DFT results

Formula & Space group & Case & Functional & Remark & Result \\
\hline
thermally driven Rh ALD on the (111) face of rhodium with Rh[MeC(NMe)2](CO)₂, O₂ and H₂ dosed in that order & - & doses: 10 Pa for 2 s then 100 Pa for 10 s then 100 Pa for 10 s, with 5 s purges, Me-amd: N,N'-dimethylacetamidinate & a mean-field microkinetic model on RPBE//rev-vdW-DF2 (worse than guessing on published processes) & this model missed its lab check; depends on steps whose barriers are unknown; the model has no sink for the precursor's carbon, so any that stays limits growth; self-limited growth, with solid C favoured; growth that counts as self-limited may still rise with the dose & net Rh growth per cycle (200 °C) 23 atoms/nm² \\
N on O's site in amorphous InGaZnO4 of low density (5.53 g/cm³) & - & mean over sites & DFT-HSE06 & a learned potential made the glass; not checked against measurements, and a related check on crystals missed; a single hole may be bound too weakly & effective correlation energy U -0.05 eV \\
tetragonal BaMg₂Pb₂ & P4/nmm & after r2SCAN structural relaxation & DFT-r2SCAN & - & ballistic conductance per area (across the (001) plane) 0.0384 ×10¹⁵ S/m²; ballistic conductance per area (across the (100) plane) 0.328 ×10¹⁵ S/m²; ballistic conductance per area (across the (110) plane) 0.285 ×10¹⁵ S/m²; ballistic conductance per area (across the (101) plane) 0.305 ×10¹⁵ S/m²; ballistic conductance per area (across the (111) plane) 0.275 ×10¹⁵ S/m² \\
one NH3 molecule on free-standing monolayer h-BN with a ten-atom hole (two fused rings) whose 8 rim atoms each carry one H & - & TS geometry for translocation, relaxed defect not the same on both sides, one termed the upper side & HSE06-D3(BJ) on r2SCAN+rVV10 geometries & a lower path may be missing & calculated gap between the filled and empty levels at Γ (in a periodic sheet of 94 atoms) 5.48 eV \\
the gas-phase dissociation ZnMe(NHMe)⁺ → Zn(NHMe)⁺ + CH3 & - & - & ωB97M-V//ωB97X-D3(BJ) & not checked against measurements; a ground state's spin is unsure & dissociation energy at 0 K 3.16 eV \\
gas-phase electron-impact dissociative ionization C₂H₅F + e⁻ → H⁺ + CH₂FCH₂ + 2e⁻ & - & parent molecule: fluoroethane & CCSD(T)//ωB97X-D3(BJ) & - & thermochemical threshold energy at 0 K 17.96 eV \\
amorphous TiO₂ surface with an OH density of 4.1 nm⁻² & - & reaction MoCl5 → MoCl4* + Cl* at a full inhibitor layer of (dimethylamino)trimethylsilane (bound by SiMe3(NMe2) + H* → SiC3H9* + C2H7N; 3.4 per nm²), 1.46 nm² supercell, gas pressure 10 Pa & transition-state theory on r2SCAN+rVV10 & not checked against measurements; from a constrained structure, not a true saddle; one patch of a glass that a learned potential made; the top may be a constrained point on the way into the layer; with estimated vibrations & log10 of the prefactor of the reaction from the adsorbed state in s⁻¹ (400 °C) 11.5; log10 of the rate constant of the reaction from the adsorbed state in s⁻¹ (400 °C) 7.2 \\
gas-phase dissociative electron attachment e⁻ + WOF4(OMe2) → WF4(OMe2) + O⁻ & - & - & ωB97M-V//ωB97X-D3(BJ) & not checked against measurements & thermochemical threshold energy at 0 K 5.71 eV \\
the gas-phase reaction BiI3 + H2O → BiI2(OH) + HI & - & - & ωB97M(2)//PBE0-D3(BJ) & not checked against measurements & reaction enthalpy at 298 K 95.4 kJ/mol \\
polar Pca2₁ phase of Hf₀.₅Zr₀.₅O₂ with 6.25 cat.% La and compensating vacancies on 1.56% of O sites & - & biaxially strained (-2%) (111) film, one Hf₁₅Zr₁₅La₂O₆₃ special quasi-random supercell, monodomain state, direction 1 the long axis and direction 3 the polar axis, with P measured from fluorite & r2SCAN+rVV10 & not checked against measurements & piezoelectric constant e33 -2.24 C/m²; piezoelectric constant e31 -1.25 C/m²; piezoelectric constant e32 -2.27 C/m²; piezoelectric constant e15 -0.85 C/m²; piezoelectric constant e24 0.64 C/m² \\
gaseous P(OSiMe3)3 & - & - & PBE0-D3(BJ) & - & dipole moment 1.69 D; HOMO energy -6.57 eV; calculated HOMO-LUMO gap 6.24 eV; zero-point energy 915.4 kJ/mol; standard entropy at 298 K 745 J/(mol K); harmonic wavenumber of the strongest infrared band 934 cm-1 \\
pyrrole adsorbed on α-cristobalite SiO2(101) with 2.4 OSiMe3 and 2.4 OH per nm² & - & molecularly adsorbed at 0.61 per nm² & RPBE-D3//r2SCAN+rVV10 & not checked against measurements; one of several forms of this termination & adsorption energy (negative if bound) -0.60 eV \\
polar Pca2₁ phase of Hf₀.₅Zr₀.₅O₂ with 12.5 cat.% Tb and compensating vacancies on 3.12% of O sites & - & zero stress, single Hf₁₄Zr₁₄Tb₄O₆₂ SQS, single domain, axis 1 ∥ long axis, axis 3 ∥ P (fluorite reference) & DFT-HSE06 & not checked against measurements & elastic constant C44 76 GPa; elastic constant C55 56 GPa; elastic constant C66 96 GPa \\
gas-phase dissociative electron attachment e⁻ + InMe(tBu) → In(tBu) + CH3⁻ & - & - & ωB97M-V//ωB97X-D3(BJ) & not checked against measurements & thermochemical threshold energy at 0 K 1.15 eV \\
wurtzite-structure Al₀.₇₅Sc₀.₂₅N containing 2.08 at.% magnesium and 2.08 at.% silicon relative to total cations & - & zero stress, one Al₃₄Sc₁₂SiMgN₄₈ special quasirandom structure (SQS) & DFT-PBEsol & - & longitudinal sound speed along c at open circuit 9.04 km/s \\
substitutional Y on the Hf site with a paired O vacancy at the 180° domain boundary on the (100) plane in polar Pca2₁ Hf₀.₅Zr₀.₅O₂ & - & tetragonal displacement pattern reversed, zero shift between polar layers, layered cation ordering alternating along the c axis, defect pair with q = +1 at (0, 0, 0) and (0.25, -0.25, 0.25) in nonpolar parent coordinates, O site of coordination number 3, areal pair density 1/(51 Å²) on the wall & r2SCAN+rVV10 & not checked against measurements; the wall slides freely from some places; uncorrected for its images' field, which can attract the wall & binding energy to the wall (positive if they attract) 1.267 eV \\